Calculations on orthorhombic ruthenium diboride (+0.5% (100) biaxial strain) with MACE-MPA-0 (machine-learned potential) yield a ΔE vs. the undeformed cell of 0.894 meV atom⁻¹ and a direction-averaged in-plane stress σip (positive for tension) of 3.174 GPa.
Calculations on tetragonal Mn1 Pt8 (space group I4/mmm) ([100], [001] shear strain component = +4.5%) with hybrid DFT (HSE06) (remark: doubtful) yield a ΔE vs. the undeformed cell of 11.85 meV atom⁻¹ and a shearing stress of 5.546 GPa.
With DFT-PBEsol, we obtain for tetragonal Li2 Si1 Sr1 Te4 (space group I-42m) (+0.8% (001) biaxial strain) a ΔE vs. the undeformed cell of 0.614 meV atom⁻¹ and a direction-averaged in-plane stress σip (positive for tension) of 0.421 GPa.
Calculations on rhombohedral Bi2 Ca1 Hf1 O6 (space group R3) (-3.6% equibiaxial strain in (0001), other strain components zero) with hybrid DFT (HSE06) (remark: doubtful: two programs disagree under PBEsol) yield a ΔE vs. the undeformed cell of 28.39 meV atom⁻¹.
With MS2, we obtain for rutile tin(IV) oxide (space group P42/mnm) ([001], [110] shear strain component = +1.5%) a ΔE vs. the undeformed cell of 0.818 meV atom⁻¹ and a shearing stress of 1.433 GPa.
With PBEsol+D3, we obtain for rhombohedral aluminium monotelluride (space group R-3m) (-0.75% (0001) biaxial strain) a ΔE vs. the undeformed cell of 1.012 meV atom⁻¹ and a direction-averaged in-plane stress σip (positive for tension) of -0.633 GPa.
Calculations on rhombohedral Cd4 S1 Te4 Zn1 (space group R3m) (-1.5% (11-20) biaxial strain) with DFT-PBEsol yield a ΔE vs. the undeformed cell of 3.249 meV atom⁻¹ and a direction-averaged in-plane stress σip (positive for tension) of -1.122 GPa.
With DFT-PBEsol, we obtain for trigonal Ga1 Ge1 P1 (space group P3m1) ([0001], [11-20] shear strain component = +3%) a ΔE vs. the undeformed cell of 2.702 meV atom⁻¹ and a shearing stress of 1.372 GPa.